First-principles data

Crystal; Space group; Theory; Remark; Mn-site bond length averaged over the 12 nearest neighbours [Å]
Ni8MnFe3; C2/m, monoclinic; PBEsol; -; 2.488
Ir7CoMn4; C2, monoclinic; PBEsol; "not the ground state; doubtful"; 2.618